Computed values

TlGaPAs in Pmm2, biaxially strained by -1.5% in the (001) plane by PBEsol => volume per atom 24 Å³ per atom
Ir4GeSi in P-6m2 by PBE => volume per atom 14 Å³ per atom
ordered Ga0.5Al0.5Sb in P3m1 by r²SCAN => volume per atom 29 Å³ per atom
CoCu3 intermetallic in Cmmm by SevenNet-0 (machine-learned potential) => volume per atom 12 Å³ per atom